Simulation summary

- ZrAgGe2 (P4/nmm): HSE03 softest optical mode frequency at q = 0 (negative if unstable) 76.10 cm-1
- Al4 Ir1 Ni2 Rh1 (R$\bar{3}$m): AM05 cell volume per atom 12.6 A^3/atom
- Al4 As8 Ga3 In1 (R3m): DFT-PBEsol CBM effective mass 0.05 m0
- vanadyl phosphate (P4/nmm), P4/nmm before relaxation: DFT-PBEsol theoretical minimum direct energy gap 1.782 eV
- B2 WMo (Pm-3m), +2% biaxial strain in the (001) plane, other dimensions held: DFT-r2SCAN theoretical band gap 0.00 eV
- As5 B1 Ga2 In2 (Imm2), ordered Imm2 structure with 60% unlike-atom pairs: DFT-HSE06 energy difference ΔE with respect to the I$\bar{4}$m2 ordered configuration -3.454 meV per atom
- Fe1 Rh2 S4 (P$\bar{1}$), -1% [001] uniaxial strain: HISS magnetization M 0.00 μB/atom
- Y5PAs4 (Immm), +2.4% biaxial strain in the (001) plane, other dimensions held: PET-OMat-S (machine-learned potential) total energy per atom referenced to zero strain 15.05 meV per atom, ⟨σ$_∥$⟩ (tension positive) 3.921 GPa
- Rh7 Zn1 (Fm$\bar{3}$m): GFN1-xTB (tight binding) cell volume per atom 14.0 A^3/atom
- HgCu5 (P4/mmm): DFT (LDA) formation energy per atom -0.05 eV per atom
- As1 W1 (Pnma): DFT-r2SCAN K$_0$ 192 GPa
- PtV2Te6 (C2/m): DFT (LDA) cell volume per atom 23.5 A^3/atom
- Ag1 Cu1 Ga1 Y1 (F$\bar{4}$3m): DFT-PBEsol theoretical density 7.800 g/cm^3, nearest-neighbor distance averaged over all atoms 2.836 Å, lattice constant a 6.550 Å, mean bond length between the Ga site and its 8 nearest neighbours 2.836 Å
- Au1 Cu1 O1 (P2$_1$/m), +0.5% equibiaxial strain in (100): HSEsol theoretical band gap 1.45 eV
- As3 Ga4 In1 Sb2 (Imm2): PET-OMat-S (machine-learned potential) K$_0$ 50 GPa
- B4 Ga1 P4 Sb1 (Imm2): vdW-DF3-opt2 formation energy per atom -0.11 eV per atom
- Pb7 Se3 Te4 (R$\bar{3}$m): SCAN theoretical band gap 0.76 eV
- Al1 Cd1 Cu1 Se3 (Cm): SevenNet-l3i5 (machine-learned potential) formation energy per atom -0.62 eV per atom
- Ba2 Ge4 Pd1 Pt1 (Amm2): DFT-PBEsol cell volume per atom 22.7 A^3/atom
- As4 Be1 Mg1 Si2 (I$\bar{4}$): mBEEF formation energy per atom -0.32 eV per atom
- C2 Fe1 Y1 (P4/nmm), at the lattice parameters of LuFeC$_2$: rVV10 mean density of states in a window of roughly ±0.2 eV centred on E$_F$ 0.508 states/eV per atom, spin polarization P close to the Fermi level -49.33 %, largest local magnetic moment (spin contribution) 1.011 μB, magnetocrystalline anisotropy energy (positive for an easy axis) 0.020 meV per atom, magnetocrystalline anisotropy energy density (positive for an easy axis) 0.282 MJ/m³, orbital moment of the most magnetic element 0.028 μB
- Zr2SiGe3 (C2), on the lattice of Ti2SiGe3: DFT-r2SCAN mean density of states in a window of roughly ±0.2 eV centred on E$_F$ 0.276 states/eV per atom
- Nb1 Pt6 V1 (P4/mmm): DFT-PBEsol magnetization M 0.27 μB/atom
- C1 Mo1 Si2 Ta1 Y2 (Cm): HSE12+SOC theoretical band gap 0.00 eV